{"formula": "W substituting for Al at the coincidence interface of Al-terminated θ-CuAl2(001) with O-terminated α-quartz SiO2(0001)", "case": "one solute atom per 1.08 nm², matched at 3:5 surface cells, rotated by 15°, SiO2 strained by 3.5% and -0.4%", "xc": "r²SCAN", "remark": "not checked against measurements; an idealized interface, with no sites tried inside the SiO2; the partner has distorted", "minimum segregation energy over all sites, relative to a substitutional site in bulk CuAl2 (negative if bound) [eV]": -0.13}